First-principles data

## monoclinic Hf₂Zr₂C₃(010) (C2/c, no. 15)
r²SCAN results
specific surface energy: 2.42 J m⁻²

## TbZrB4 (P6/mmm), (10-13) surface
r²SCAN results
specific surface energy: 2.60 J m⁻²

## monoclinic LaGaTe₂(001) (P2₁/m, no. 11)
r²SCAN results
specific surface energy: 0.43 J m⁻²

## tetragonal NiCu₂Zn(001) (P4/mmm, no. 123), no spin
r²SCAN results
specific surface energy: 1.81 J m⁻²

## 3R-molybdenum(IV) sulfide(11-20) (R3m, no. 160)
r²SCAN+rVV10 results
specific surface energy: 2.15 J m⁻²

## tetragonal Sc₄AsS₄(130) (I4/m, no. 87)
r²SCAN results
specific surface energy: 0.67 J m⁻²

## HoFeCo (Imma), (031) surface
r²SCAN results
specific surface energy: 1.79 J m⁻²

## orthorhombic AgTaWO₆(101) (Ima2, no. 46)
r²SCAN+rVV10 results
specific surface energy: 0.98 J m⁻²